Simulation summary

Crystal & Space group & Method & Result \\
\hline
triclinic BaNb2F12 & P1, No. 1 & HSE06 & electronic permittivity 2.13; refractive index 1.46; birefringence 0.020; reflectance below the gap 0.035; electronic polarisability 16.1 Å³ per formula unit \\
Ag2ZnSiS4 & Pmn21 & r2SCAN & highest phonon frequency 549 cm-1; highest longitudinal phonon frequency at gamma 549 cm-1; mean phonon frequency 216 cm-1; Debye temperature of the mean phonon frequency 414 K; widest phonon gap 76 cm-1; zero point energy 40.1 meV/atom \\